{"compound": "Mg6TiO8", "space_group": "Cmcm", "method": "HSE06", "magnetic moment per atom [Bohr magnetons per atom]": 0.0}